We ran DFT-PBEsol on intermetallic Sc8AgGa2 (#12) and found that its unit cell dimension a is 16.45 Å, its cell parameter along the b axis is 4.612 Å and its unit-cell edge length c is 6.350 Å.
When Nb on the Rh site in intermetallic RhSn2 (#140) (1 of 8 replaced) is calculated with DFT (r2SCAN), the unit cell dimension a is 6.518 Å, the unit-cell edge length c is 5.668 Å, the mean distance between the dopant and its 10 nearest neighbours is 2.868 Å and the relative variation of the volume per atom is 1.871 %.
We ran DFT (r2SCAN) on Fe on the Ni site in intermetallic CoNi2Sn4 (#166) (1 of 8 replaced) (remark: doubtful) and found that its substitution energy E_sub is 0.63 eV.
When the (110) surface of Ge2SnTe4 (C2/m) (11.6 Å film) is calculated with DFT (r2SCAN), the surface energy γ is 0.17 J/m².
We ran r²SCAN+rVV10 on a neutral vacancy on the Te sublattice (site 3 of 4) in ordered Sn0.4Ge0.6Se0.2Te0.8 (#8) (simulation box of 30 atoms) and found that its mean radial shift ⟨Δr⟩ of the defect's first neighbours (negative if inward) is -0.185 Å and its maximum host-atom displacement is 0.413 Å.
We ran DFT (r2SCAN) on a neutral Sc antisite on the Zn site in intermetallic Sc2NbZn (#123) (simulation box of 32 atoms) and found that its DOS within ~0.4 eV of EF is 0.952 states/eV per atom.
When an atomically thin sheet of palladium chloride (PdCl2) is calculated with DFT-PBEsol, the electron affinity χ is 5.38 eV.
When the (10-10) surface of ZrIrP (P-62m) (5.5 Å film) is calculated with DFT-PBEsol, the DOS within ~0.2 eV of EF is 0.789 states/eV per atom.
When an atomically thin sheet of BiSbSeTe2 is calculated with DFT (r2SCAN) (remark: doubtful), the electron affinity χ is 4.39 eV.
When Sn2SeSC2N2F2 (#31) is calculated with optPBE-vdW, the average volume per atom is 21.0 Å³/atom.
We ran PET-OMat-S (machine-learned potential) on HfSb2 (I4/mcm) (remark: without LO-TO splitting) and found that its top zone-centre optical mode is 189 cm-1.
We ran DFT (r2SCAN) on P on the S site (4-fold site) in hexagonal CuS (16.7% P substitution) and found that its DOS within ~0.4 eV of EF is 0.328 states/eV per atom.
When a (010)-oriented surface of Ni3Te2Se4 (#12) (5.5 Å thin film) is calculated with DFT-PBEsol, the vacuum work function is 4.92 eV.
We ran PET-OMat-S (machine-learned potential) on the (111) surface of L12 Fe3Ni (Pm-3m) (4.0 Å film) and found that its surface energy γ is 2.20 J/m².
We ran hybrid DFT (HSE06) on the (11-20) surface of YMnC2 (P63/mmc) (6.7 Å film) and found that its calculated electronic band gap is 0.00 eV.
We ran HISS on La4Cu3S4O4 (#42) and found that its DOS within ~0.4 eV of EF is 0.322 states/eV per atom.
We ran hybrid DFT (HSE06) on a neutral vacancy on the S sublattice (next to 1 Ag and 3 Ti) in titanium silver sulfide (Ti3Ag3S8) (#166) (28-atom supercell, referenced to the pure elements) (remark: doubtful: it includes the strain energy of another functional's geometry) and found that its formation energy E_f is 2.39 eV.
When a (11-20)-oriented surface of potassium nitride (KN3) (#166) (4.1 Å thin film) is calculated with DFT (r2SCAN), the ionization energy is 5.31 eV.
When P on the O site (site 15 of 15) in Al10Ge2O19 (#36) (1 of 38 replaced) is calculated with DFT-PBEsol (remark: doubtful), the maximum local spin moment is 0.189 Bohr magnetons.
When a (0001)-oriented surface of intermetallic Fe9PtPd2 (#164) (6.4 Å thin film) is calculated with MACE-MPA-0 (machine-learned potential), the surface energy γ is 1.74 J/m².
We ran DFT (LDA) on ordered CdSe0.375Te0.625 (#156) and found that its calculated energy of the lowest unoccupied state relative to the highest occupied state is 0.112 eV.
When a neutral vacancy on the Zn sublattice (next to 8 Ag and 4 Zn) in intermetallic Ag4Zn3 (#139) (simulation box of 35 atoms) is calculated with DFT (r2SCAN), the mean radial shift ⟨Δr⟩ of the defect's first neighbours (negative if inward) is -0.054 Å and the maximum host-atom displacement is 0.101 Å.
When intermetallic Hf3In (#194) is calculated with DFT-PBEsol, the elastic constant C33 is 222.8 GPa, the elastic constant C44 is 53.71 GPa, the Poisson's ratio (Voigt–Reuss–Hill average) is 0.294, the polycrystalline longitudinal sound velocity is 3.821 km s⁻¹, the polycrystalline shear wave velocity is 2.065 km s⁻¹ and the Debye temperature from elastic constants is 248.9 K.
We ran WC on Sb on the Si site in SiN2 (#205) (1 of 8 replaced) and found that its total spin magnetic moment of the cell is 0.962 Bohr magnetons and its maximum local spin moment is 0.196 Bohr magnetons.